First-principles data

| Crystal | Symmetry | Method | Remark | E$_{f}$ [eV/atom] |
|---|---|---|---|---|
| TiMnSb | P4/nmm | PET-OMat-S (machine-learned potential) | - | -0.34 |
| Al1 W1 | #129 | hybrid DFT (HSE06) | doubtful: it includes the strain energy of another functional's geometry | -0.11 |
| Ag2 Cd1 S2 Se2 Sn1 | #42 | DFT (PBEsol) | - | -0.32 |
| Co2 Ni3 Ru1 Ta2 | #38 | rev-vdW-DF2 | doubtful: it includes the strain energy of another functional's geometry | -0.31 |
| Ba1 Cu1 F1 Se1 | #129 | DFT (PBEsol) | - | -2.05 |
| Ta4Re2MoIr | Pmmm | DFT (PBEsol) | - | -0.37 |
| Ni1 S4 V2 | #12 | vdW-DF2 | doubtful: it includes the strain energy of another functional's geometry | -0.74 |
| Ag1 Al6 In5 Ti4 | #69 | DFT (r2SCAN) | - | -0.22 |
| Ba1 Cd2 Rb2 S2 Se2 | #8 | PET-MAD-S 1.6 (machine-learned potential) | - | -1.39 |
| Ag2 Ca3 N2 Rh2 Sr1 | #69 | hybrid DFT (HSE06) | - | -0.50 |
| MgCdS2 | Cm | MACE-MPA-0+D3(BJ) (machine-learned potential) | - | -1.09 |
| Ag7 Ba3 Pd2 | #166 | hybrid DFT (HSE06) | doubtful: it includes the strain energy of another functional's geometry | -0.25 |
| Ge2 Si1 Sn3 | #119 | DFT (LDA) | doubtful: it includes the strain energy of another functional's geometry | 0.10 |
| Ag1 Al4 Mg2 Pd3 | #1 | DFT (r2SCAN) | - | -0.51 |
| Al3 Rh1 | #194 | PET-OMAD-S (machine-learned potential) | - | -0.63 |
| Nb5 Te4 | #87 | r2SCAN+SOC | doubtful: it includes the strain energy of another functional's geometry | -0.44 |
| Cu1 Ir1 | #12 | DFT (LDA) | doubtful: it includes the strain energy of another functional's geometry | 0.20 |
| K2CdGeSe3S | Cm | DFT (r2SCAN) | - | -0.97 |
| Cd1 Hg3 Te5 Zn1 | #44 | DFT (r2SCAN) | - | -0.33 |
| SrAg2GeS4 | Pmn21 | r2SCAN+rVV10 | doubtful: it relaxed to a cell whose proportions differ from the given one's by over 8% | -0.89 |
| Au2 In1 Ni1 | #139 | BEEF-vdW | doubtful: it includes the strain energy of another functional's geometry | 0.00 |
| PtAu3 | Pmmm | TM | doubtful: it includes the strain energy of another functional's geometry | 0.03 |
| Au2 Cu1 Sn3 | #63 | MS-B86bl | doubtful: it includes the strain energy of another functional's geometry | -0.18 |
| Ba2 Bi2 Mg1 | #36 | DFT (r2SCAN) | - | -1.02 |
| Cd2 Pd3 Y3 Zn1 | #38 | PET-MAD-S 1.6 (machine-learned potential) | - | -0.76 |
| ordered OsSi$_{0.25}$Ge$_{0.75}$ | #146 | SevenNet-0 (machine-learned potential) | - | -0.12 |
| Pt4 Rh1 V3 | #38 | DFT (PBEsol) | - | -0.52 |
| B8 Co3 Fe5 | #8 | DFT (r2SCAN) | doubtful: it includes the strain energy of another functional's geometry | -0.22 |
| Br2 In1 Rb1 | #15 | optPBE-vdW | doubtful: it relaxed to a cell whose proportions differ from the given one's by over 8% | -1.50 |
| Hf2 In3 Mg1 | #65 | PET-OMAD-S (machine-learned potential) | - | -0.21 |
| ordered Ba$_{0.8}$Sr$_{0.2}$Au | #123 | PET-MAD-S 1.6 (machine-learned potential) | - | -0.81 |
| Cd1 Hg1 Se2 Sn4 Te4 | #5 | DFT (PBEsol) | - | -0.28 |